Calculated properties

formula, space group, theory, result
monoclinic KBeGaAs2, "C2/m, No. 12", r²SCAN + SOC, spin splitting ΔE_VB 0.00 meV; spin-splitting coefficient α_VB 0.00 eV Å; conduction-electron spin splitting 0.00 meV; coefficient α of the linear-in-k spin splitting in the conduction band 0.00 eV Å
triclinic C9H17NO3, "P-1, No. 2", r²SCAN + SOC, spin splitting ΔE_VB 0.00 meV; spin-splitting coefficient α_VB 0.00 eV Å; conduction-electron spin splitting 0.00 meV; coefficient α of the linear-in-k spin splitting in the conduction band 0.00 eV Å
monoclinic CH4MoN2O4, "P2/c, No. 13", r²SCAN + SOC, spin splitting ΔE_VB 0.00 meV; spin-splitting coefficient α_VB 0.00 eV Å; conduction-electron spin splitting 0.00 meV; coefficient α of the linear-in-k spin splitting in the conduction band 0.00 eV Å
tetragonal CeOS, "P4/nmm, No. 129", r²SCAN + SOC, spin splitting ΔE_VB 0.00 meV; spin-splitting coefficient α_VB 0.00 eV Å; conduction-electron spin splitting 0.00 meV; coefficient α of the linear-in-k spin splitting in the conduction band 0.00 eV Å
orthorhombic Bi2W2O9, "Pbcn, No. 60", r²SCAN + SOC, spin splitting ΔE_VB 0.00 meV; spin-splitting coefficient α_VB 0.00 eV Å; conduction-electron spin splitting 0.00 meV; coefficient α of the linear-in-k spin splitting in the conduction band 0.00 eV Å
tetragonal Ti3Ni4Bi2Sb2, "I-42m, No. 121", r²SCAN + SOC, spin splitting ΔE_VB 27 meV; spin-splitting coefficient α_VB 0.43 eV Å; conduction-electron spin splitting 6 meV
monoclinic YAgS2, "P2/m, No. 10", r²SCAN + SOC, spin splitting ΔE_VB 0.00 meV; spin-splitting coefficient α_VB 0.00 eV Å; conduction-electron spin splitting 0.00 meV; coefficient α of the linear-in-k spin splitting in the conduction band 0.00 eV Å
triclinic C20H13Br2P, "P-1, No. 2", r²SCAN + SOC, spin splitting ΔE_VB 0.00 meV; spin-splitting coefficient α_VB 0.00 eV Å; conduction-electron spin splitting 0.00 meV; coefficient α of the linear-in-k spin splitting in the conduction band 0.00 eV Å